First-principles data

Sr7Sc2Hf4V2As2O17 (I4/mmm); r2SCAN; largest atomic moment 1.71 μB; magnetisation 0.00 T; lead of parallel spins over the best other order -125 meV per magnetic atom